DFT results

## Σ3 (110) twist grain boundary in bcc Mo
RPBE results
remark: not checked against measurements
work of separation: 4.70 J/m²